First-principles data

InCaSe₂ (space group P4/mmm); DFT (LDA); elastic tensor component C13 36.86 GPa; elastic tensor component C33 103.5 GPa; elastic tensor component C44 14.38 GPa; Hill-averaged Poisson ratio 0.324; polycrystalline longitudinal elastic wave velocity v_l 4.157 km s⁻¹; S-wave velocity of the polycrystalline material 2.122 km s⁻¹